Calculated properties

## CaAl2Te4 [#125], under biaxial strain of +0.5% in the (001) plane
r2SCAN meta-GGA results
εs: 13

## Li3ClIBr [#9]
r2SCAN meta-GGA results
average bond length from I to its 4 closest atoms: 2.754 Å
average bond length from Br to its 4 closest atoms: 2.543 Å